Calculated properties

DFT (r2SCAN) gives interstitial O at the asymmetric 64° grain boundary (8 -9 1 12)/(3 2 -5 -18) in hcp Ru (site ranked 134 of 159 from the most stable by a learned potential, 0.8 solute atoms per nm²) a minimum O-Ru distance of 1.91 angstrom, a Bader-analysis charge state of the oxygen solute (negative = electrons gained) of -0.98 e and a V_Vor of solute O of 10.1 Å3.